Relaxed structures from a DFT study of these cases:
- the reaction Ba(py)* + pyridine(g) → Ba(py)2* (py = pyridine) at a top Ba atom (originally bonded to 7 F) on BaF2(111)
- the reaction Ba(py)2* + 2 F* → Ba vacancy + BaF2(py)2(g) (py = pyridine) at a top Ba atom (originally bonded to 7 F) on BaF2(111)
- the reaction Ba* + 2 F* → Ba vacancy + BaF2(g) at a top Ba atom (originally bonded to 7 F) on BaF2(111)
- the reaction Ba* + 2 F* + 2 pyridine(g) → Ba vacancy + BaF2(py)2(g) (py = pyridine) at a top Ba atom (originally bonded to 7 F) on BaF2(111)
- the etch reaction BaF2(s) + 2 pyridine(g) → BaF2(py)2(g) (py = pyridine) of bulk BaF2 (Fm-3m)
- a top Ba atom (originally bonded to 7 F) carrying 1 py (py = pyridine) on BaF2(111)
- a top Ba atom (originally bonded to 7 F) carrying 2 py (py = pyridine) on BaF2(111)

They can include metastable forms and reference structures, such as a clean host or a free molecule. Learned potentials proposed many of the starting structures, and made any amorphous part.

A slab (Ba27C10F54H10N2), relaxed in r2SCAN+rVV10 with the first 18 atoms held:
103
Lattice="13.0726 0 0 6.5363 11.3212 0 0 0 27.5" pbc="T T F"
F 0 -0.001 6
F 4.357 -0.001 6
F 8.715 -0.001 6
F 2.179 3.773 6
F 6.536 3.773 6.001
F 10.894 3.773 6.001
F 4.357 7.547 6.001
F 8.715 7.547 6.001
F 13.072 7.547 6
Ba 4.357 2.515 6.801
Ba 8.715 2.515 6.802
Ba 13.072 2.515 6.801
Ba 6.536 6.289 6.801
Ba 10.893 6.289 6.801
Ba 15.251 6.289 6.801
Ba 8.715 10.063 6.801
Ba 13.072 10.063 6.801
Ba 17.43 10.063 6.801
F 2.178 1.257 7.704
F 6.534 1.256 7.696
F 10.894 1.258 7.706
F 4.357 5.034 7.717
F 8.716 5.03 7.7
F 13.072 5.03 7.706
F 6.533 8.804 7.716
F 10.893 8.807 7.696
F 15.255 8.803 7.72
F 4.353 2.522 9.437
F 8.716 2.513 9.431
F 13.071 2.516 9.434
F 6.535 6.29 9.438
F 10.895 6.29 9.431
F 15.253 6.289 9.441
F 8.706 10.063 9.437
F 13.081 10.058 9.436
F 17.431 10.061 9.441
Ba 2.174 1.26 10.34
Ba 6.531 1.253 10.323
Ba 10.894 1.257 10.344
Ba 8.718 5.029 10.335
Ba 13.073 5.031 10.344
Ba 10.895 8.811 10.323
Ba 4.356 5.053 10.371
Ba 6.516 8.795 10.371
Ba 15.276 8.79 10.381
F 4.351 0.003 11.242
F 8.712 0.002 11.246
F 6.536 3.769 11.236
F 8.719 7.549 11.235
F 13.069 7.548 11.246
F 10.898 3.771 11.253
F 15.251 3.776 11.261
F 4.366 7.542 11.327
F 19.606 11.32 11.262
F 6.524 1.249 12.959
F 2.162 1.267 12.983
F 10.891 1.277 12.988
F 4.359 5.036 13.023
F 8.743 5.015 12.966
F 13.054 5.023 12.988
F 6.533 8.802 13.023
F 10.896 8.821 12.959
F 15.255 8.803 13.026
Ba 6.533 3.747 13.85
Ba 8.737 7.564 13.848
Ba 4.347 0.006 13.872
Ba 8.691 0.003 13.866
Ba 2.181 3.778 13.887
Ba 10.893 3.774 13.891
Ba 13.059 7.565 13.867
Ba 6.533 11.316 13.888
Ba 4.403 7.52 14.111
F 4.352 2.496 14.688
F 8.704 2.517 14.738
F 6.662 6.219 14.65
F 10.886 6.298 14.739
F 15.159 6.309 14.679
F 8.729 10.078 14.688
F 13.049 10.077 14.724
F 17.365 10.131 14.678
F 13.074 2.514 14.762
H 6.345 5.171 16.639
N 4.308 5.382 16.611
H 7.433 7.037 16.637
N 6.209 8.678 16.613
H 15.336 5.445 16.713
H 18.182 10.404 16.719
C 5.415 4.744 17.001
C 3.14 4.897 17.045
C 7.325 8.054 16.999
C 6.029 9.93 17.048
C 5.408 3.602 17.792
C 3.03 3.76 17.835
C 8.304 8.644 17.788
C 6.952 10.606 17.837
H 0.218 0.304 18.145
H 6.341 3.121 18.059
H 2.052 3.407 18.141
H 9.196 8.088 18.052
C 4.188 3.093 18.21
C 8.118 9.952 18.208
H 4.14 2.195 18.815
H 8.867 10.452 18.812

A slab (Ba27C10F54H10N2), relaxed in r2SCAN+rVV10 with the first 18 atoms held:
103
Lattice="13.0726 0 0 6.5363 11.3212 0 0 0 27.5" pbc="T T F"
F 0 -0.001 6
F 4.357 -0.001 6
F 8.715 -0.001 6
F 2.179 3.773 6
F 6.536 3.773 6.001
F 10.894 3.773 6.001
F 4.357 7.547 6.001
F 8.715 7.547 6.001
F 13.072 7.547 6
Ba 4.357 2.515 6.801
Ba 8.715 2.515 6.802
Ba 13.072 2.515 6.801
Ba 6.536 6.289 6.801
Ba 10.893 6.289 6.801
Ba 15.251 6.289 6.801
Ba 8.715 10.063 6.801
Ba 13.072 10.063 6.801
Ba 17.43 10.063 6.801
F 2.18 1.256 7.702
F 6.534 1.256 7.696
F 10.894 1.259 7.701
F 4.357 5.034 7.719
F 8.716 5.031 7.702
F 13.072 5.031 7.704
F 6.534 8.804 7.713
F 10.894 8.806 7.703
F 15.253 8.803 7.721
F 4.355 2.523 9.438
F 8.714 2.514 9.431
F 13.075 2.516 9.432
F 6.535 6.29 9.439
F 10.896 6.289 9.433
F 15.251 6.291 9.442
F 8.712 10.06 9.438
F 13.077 10.056 9.439
F 17.429 10.063 9.44
Ba 2.181 1.257 10.336
Ba 6.53 1.256 10.323
Ba 10.897 1.261 10.335
Ba 8.715 5.03 10.339
Ba 13.073 5.029 10.341
Ba 10.895 8.803 10.336
Ba 4.356 5.056 10.377
Ba 6.52 8.797 10.364
Ba 15.269 8.793 10.379
F 8.713 0.005 11.239
F 6.537 3.767 11.244
F 10.894 3.775 11.249
F 8.716 7.547 11.249
F 10.893 11.316 11.247
F 0.001 0.002 11.251
F 2.177 3.772 11.257
F 13.073 7.542 11.261
F 17.432 7.556 11.31
F 6.52 1.242 12.963
F 2.186 1.254 12.977
F 10.897 1.288 12.969
F 4.363 5.031 13.025
F 8.732 5.021 12.975
F 13.05 5.016 12.982
F 6.542 8.806 13.013
F 10.902 8.798 12.982
F 15.239 8.813 13.047
Ba 8.705 0.031 13.849
Ba 0.013 0.003 13.875
Ba 2.182 3.767 13.884
Ba 6.531 3.75 13.864
Ba 10.893 3.773 13.889
Ba 8.714 7.55 13.869
Ba 13.067 7.525 13.882
Ba 10.892 11.314 13.877
Ba 4.394 7.573 14.088
F 17.389 10.178 14.648
F 4.357 2.494 14.723
F 8.712 2.515 14.719
F 13.072 2.507 14.735
F 6.596 6.185 14.691
F 15.2 6.237 14.654
F 10.881 6.291 14.746
F 8.736 10.07 14.691
F 13.064 10.066 14.762
H 14.819 9.101 15.88
N 6.333 8.551 16.581
H 7.511 6.878 16.658
H 18.319 10.285 16.657
N 16.274 7.976 16.824
C 15.087 8.582 16.797
C 7.421 7.904 17.008
C 6.156 9.805 17.008
C 8.383 8.48 17.829
H 13.25 9.092 17.771
C 7.065 10.468 17.825
H 4.519 6.859 17.935
C 16.614 7.333 17.939
C 14.197 8.575 17.861
H 0.342 0.171 18.124
H 9.252 7.907 18.13
C 8.207 9.794 18.235
H 8.943 10.284 18.861
C 14.558 7.894 19.016
C 15.791 7.26 19.057
H 16.116 6.717 19.936
H 13.892 7.858 19.87

A slab (Ba27C10F54H10N2), relaxed in r2SCAN+rVV10 with the first 18 atoms held:
103
Lattice="13.0726 0 0 6.5363 11.3212 0 0 0 27.5" pbc="T T F"
F 0 -0.001 6
F 4.357 -0.001 6
F 8.715 -0.001 6
F 2.179 3.773 6
F 6.536 3.773 6.001
F 10.894 3.773 6.001
F 4.357 7.547 6.001
F 8.715 7.547 6.001
F 13.072 7.547 6
Ba 4.357 2.515 6.801
Ba 8.715 2.515 6.802
Ba 13.072 2.515 6.801
Ba 6.536 6.289 6.801
Ba 10.893 6.289 6.801
Ba 15.251 6.289 6.801
Ba 8.715 10.063 6.801
Ba 13.072 10.063 6.801
Ba 17.43 10.063 6.801
F 2.179 1.257 7.705
F 6.534 1.256 7.695
F 10.894 1.258 7.705
F 4.357 5.034 7.718
F 8.716 5.031 7.704
F 13.072 5.03 7.705
F 6.535 8.804 7.711
F 10.892 8.806 7.703
F 15.253 8.804 7.716
F 4.353 2.521 9.438
F 8.715 2.514 9.432
F 13.073 2.514 9.435
F 6.536 6.291 9.439
F 10.893 6.289 9.433
F 15.252 6.29 9.441
F 8.709 10.062 9.437
F 13.074 10.055 9.437
F 17.432 10.063 9.439
Ba 2.177 1.257 10.343
Ba 6.53 1.251 10.321
Ba 10.896 1.257 10.345
Ba 8.716 5.033 10.341
Ba 13.072 5.029 10.342
Ba 10.887 8.804 10.337
Ba 4.356 5.052 10.372
Ba 6.524 8.799 10.361
Ba 15.269 8.795 10.371
F 8.711 0.006 11.241
F 6.539 3.764 11.235
F 13.066 7.547 11.249
F 10.888 11.318 11.25
F 0.002 0 11.268
F 2.178 3.773 11.254
F 10.891 3.772 11.252
F 8.712 7.546 11.265
F 4.366 7.551 11.307
F 6.515 1.241 12.96
F 2.178 1.261 12.99
F 10.9 1.276 12.985
F 4.374 5.023 13.025
F 8.73 5.024 12.981
F 13.041 5.011 12.981
F 6.542 8.806 13.001
F 10.879 8.803 12.98
F 15.252 8.824 13.013
Ba 6.541 3.737 13.847
Ba 8.689 0.01 13.862
Ba 10.892 3.771 13.89
Ba 15.249 3.779 13.881
Ba 8.705 7.556 13.896
Ba 13.06 7.55 13.865
Ba 6.545 11.313 13.897
Ba 10.889 11.313 13.882
Ba 4.402 7.578 14.049
F 15.199 6.286 14.536
F 8.709 2.512 14.721
F 6.586 6.172 14.699
F 10.883 6.291 14.741
F 8.738 10.077 14.698
F 13.06 10.061 14.728
F 17.371 10.158 14.674
F 4.369 2.492 14.755
F 13.076 2.512 14.761
H 5.081 5.249 16.496
N 6.24 8.619 16.534
H 7.294 6.865 16.637
H 18.247 10.365 16.645
C 4.065 5.375 16.864
H 3.661 3.273 17.01
N 16.722 6.637 16.98
C 3.271 4.272 17.161
C 7.052 7.776 17.177
C 5.868 9.726 17.183
C 15.478 6.836 17.416
H 15.159 7.873 17.492
C 15.046 4.496 17.606
C 14.606 5.806 17.744
H 14.388 3.665 17.83
H 13.603 6.028 18.085
C 7.537 8.005 18.458
C 6.297 10.04 18.466
H 8.193 7.282 18.926
H 19.031 10.952 18.943
C 7.155 9.165 19.116
H 7.511 9.378 20.117

A molecule (BaC10F2H10N2), relaxed in r2SCAN+rVV10:
25
BaC10F2H10N2
Ba -0.19 -3.299 0.365
F 0.285 -2.361 2.436
F -0.582 -2.792 -1.865
N -1.677 -0.934 0.431
C -1.675 -0.183 1.537
C -2.14 1.125 1.549
C -2.617 1.674 0.367
C -2.606 0.899 -0.785
C -2.124 -0.4 -0.711
H -1.255 -0.66 2.418
H -2.119 1.699 2.467
H -2.985 2.693 0.341
H -2.957 1.294 -1.731
H -2.054 -1.047 -1.58
N 1.555 -1.19 -0.198
C 2.07 -0.473 0.807
C 2.696 0.749 0.604
C 2.785 1.247 -0.688
C 2.239 0.51 -1.731
C 1.629 -0.703 -1.441
H 1.934 -0.902 1.796
H 3.097 1.298 1.446
H 3.266 2.199 -0.88
H 2.275 0.868 -2.751
H 1.149 -1.311 -2.203

A molecule (BaC10F2H10N2), relaxed in r2SCAN+rVV10:
25
BaC10F2H10N2
Ba -1.506 -0.946 0.774
F 0.307 -1.977 -0.258
F -3.224 -2.111 1.649
N 0.664 -0.122 2.565
C 0.749 0.591 3.693
C 1.936 0.789 4.381
C 3.096 0.218 3.876
C 3.02 -0.526 2.709
C 1.789 -0.673 2.083
H -0.177 1.02 4.063
H 1.946 1.376 5.29
H 4.043 0.351 4.387
H 3.898 -0.993 2.281
H 1.67 -1.25 1.167
N -1.793 0.086 -1.954
C -2.669 0.873 -2.587
C -2.59 1.166 -3.94
C -1.55 0.614 -4.676
C -0.638 -0.207 -4.031
C -0.792 -0.447 -2.672
H -3.472 1.284 -1.983
H -3.328 1.81 -4.4
H -1.457 0.821 -5.736
H 0.186 -0.661 -4.566
H -0.109 -1.088 -2.115
